* amorphous oxide of In and Zn in the atomic ratio 2:1, O atom (neighbours Zn at 2.06 Å (which has 4 O), In at 2.12 Å (5 O), In at 2.16 Å (5 O), In at 2.52 Å (6 O); 1.9 Å from the defect) at an O vacancy (charge +2; the missing O was bonded to 3 In; nearest metals In at 1.9 Å, In at 2.2 Å, In at 2.5 Å, In at 3.0 Å and In at 3.2 Å), 1 eV line broadening, absolute energy scale set by the measured peak of ZnO: r²SCAN with a full core hole (remark: such values missed their lab check; a learned potential made the glass) O K-edge XANES onset energy at σ = 0.25 Mb 531.16 eV, center of gravity of the O K-edge absorption from 528 to 548 eV 538.26 eV, O K-edge XAS peak position (1st of 5 peaks) 532.7 eV, energy of the 2nd of 5 peaks in the O K-edge XANES 535.4 eV, photon energy at the 3rd of 5 O K-edge absorption maxima 540.5 eV, 4th peak energy in O K-XANES (of 5 peaks) 542.1 eV
* SiH3Cl_ad on the NiSi(111) facet terminated by both Ni and Si and already bearing CO at a surface density of 8.6 nm⁻², surface cell area 1.16 nm²: rev-vdW-DF2 (remark: this method missed its lab check on clean surfaces; the surface itself rearranges) ΔE_ads (negative for stable adsorption) -0.40 eV, change in adsorbate binding energy from the clean surface (positive = weakened, negative = strengthened) -0.05 eV
* tantalum(III) nitride (TaN) in P-62m, Mn interstitial migration: optB86b-vdW on r²SCAN geometries (remark: not checked against measurements; may not be converged with the cell's size; a lower path may be missing) dissolution energy of Mn at the rate-limiting saddle point (reference: bulk manganese) 7.84 eV
* Au in Fm-3m, Re migration by the vacancy mechanism, path: the lowest for long-range travel, on Au's site, paired with a vacancy of Au: PBEsol (remark: it may have changed its form; this method missed its lab check) E_m at -2% biaxial (111) in-plane strain, most favourable orientation 1.813 eV
* cleavage of the Si–O bond in Si(CH3)(OH)2-OSiH3, a molecular model of low-k organosilicate glass, by the F⁻ ion in water, 1 M etchant, 6 more waters treated explicitly, associative channel: ωB97M-V/C-PCM//B3LYP-D4 (remark: this method missed its lab check; the change with temperature is unreliable) log10 k (Eyring, per bond, k in s⁻¹, 80 °C, 1 M etchant) 3.1
* unsupported 6-cation-layer Hf0.5Zr0.5O2 (001) slab cleaved from the tetragonal P42/nmc phase, indexed with a = 3.6 Å, b = 3.6 Å, c = 5.2 Å, alternating Hf/Zr layers, coverage of 1 HCl per 26 Å² surface cell on each side: r²SCAN+rVV10 (remark: not checked against measurements; the film left that phase as it relaxed, and what it became depends on the search; the bare film is only metastable) ΔE per adsorbed HCl with respect to the clean film (negative when adsorption is favored) -2.070 eV
* Si-O bond breaking by H2O in the water-solvated SiF3-OSi(OH)3 cluster model of SiO2, no further explicit waters, etchant at 1 mol/L, associative path: ωB97M-V/C-PCM//B3LYP-D4 (remark: this method missed its lab check; the change with temperature is unreliable) log10 of the reaction rate per bond in 1/s from the Eyring equation for pure water at 80 °C -5.3, log10 of the reaction rate per bond in 1/s from the Eyring equation for pure water at 160 °C -2.8
* CCF3 adsorbed on the Rh(100) surface: rev-vdW-DF2 (remark: this method missed its lab check) reaction energy to form it from the gases CH4, HF and H2 2.67 eV